| Compound | System | Theory | Remark | Result |
|---|---|---|---|---|
| low-cristobalite SiO2(101) (single-silanol coverage: 4.9 nm⁻²) | band of the O-H stretch of weakly hydrogen-bonded OH bonded to Si (one mode per cell) at the reacting site after the step O-H* + Hf(OMe)4 → O-Hf(OMe)3* + MeOH, cell area 1.6 nm² | r2SCAN+rVV10 | the product may have lower forms | mean length of the stretching bonds 0.966 Å; Cartesian force constant between the bond's two atoms (along the bond) 48.1 eV/Å²; hydrogen-bond length from H to O 2.45 Å |
| otherwise H-terminated Si(110) | band of the antisymmetric Si-H stretch of SiH3 bonded to Si (one mode per cell) at the reacting site after the step Si2H6(g) → Si2H5* + H* (at two bonded surface atoms (bare Ge and bare Ge)), cell area 1.3 nm² | DFT-PBEsol | the product may have lower forms | mean length of the stretching bonds 1.498 Å |